Simulation summary

At the AM05 level, SrCa2O3 [P-3m1] shows a hole mass (harmonic mean over directions) of 0.840 m_e.
According to DFT (PBEsol), ordered Mg0.2Zn0.8S [I-4m2] has a hole mass (harmonic mean over directions) of 0.435 m_e, a shear modulus (Hill average) of 29.69 GPa, a Young's modulus (Hill average) of 78.57 GPa, an elastic constant C11 of 124.5 GPa and an elastic constant C12 of 35.51 GPa.
According to DFT (r2SCAN), Ba1 C4 Mg3 N8 [R-3m] has a hole mass (harmonic mean over directions) of 0.914 m_e.
According to r2SCAN+D4, ordered Al0.5In0.5O [I4mm] (remark: doubtful) has a hole mass (harmonic mean over directions) of 0.801 m_e.
According to rMS-RPBEl, the copper cadmium iodide Cu2CdI4 [I-42m] has a hole mass (harmonic mean over directions) of 0.729 m_e.
At the AK13 level, ordered ZnS0.4Se0.2Te0.4 [R3m] shows a hole mass (harmonic mean over directions) of 0.414 m_e.
At the hybrid DFT (HSE06) level, LuScV2O8 [I-4] (remark: doubtful) shows a hole mass (harmonic mean over directions) of 2.013 m_e.
At the mTASK level, Ba5S4Se [C2/m] shows a hole mass (harmonic mean over directions) of 0.931 m_e.
According to DFT (r2SCAN), Pb3 S1 Te4 Zn2 [Cm] has a hole mass (harmonic mean over directions) of 0.677 m_e.
At the DFT (r2SCAN) level, YAgSe2 [P3m1] shows a hole mass (harmonic mean over directions) of 0.504 m_e.
At the DFT (r2SCAN) level, Na2CdSTe [P3m1] shows a hole mass (harmonic mean over directions) of 0.390 m_e.
According to DFT (r2SCAN), the beryllium cadmium mercury sulfide Be2Cd2HgS5 [R3m] has a hole mass (harmonic mean over directions) of 0.462 m_e.
At the MS0 level, Ga5AlSb5As [P3m1] (remark: doubtful: the gap is so narrow that the bands may be inverted) shows a hole mass (harmonic mean over directions) of 0.070 m_e.
According to N12, the francium lead fluoride FrPbF3 [R3c] has a hole mass (harmonic mean over directions) of 0.433 m_e.
At the DFT (PBEsol) level, O3 Se1 Si2 [C2] shows a hole mass (harmonic mean over directions) of 2.202 m_e, a shear modulus (Hill average) of 27.06 GPa, a Young's modulus (Hill average) of 61.30 GPa, a highest zone-centre vibration of the computed cell of 1038 cm⁻¹, a Poisson's ratio (Hill average) of 0.133 and a longitudinal speed of sound in a polycrystal of 4.707 km/s.
According to DFT (r2SCAN), Br2 Cl4 In1 Sc1 [C2] (remark: doubtful) has a hole mass (harmonic mean over directions) of 2.703 m_e.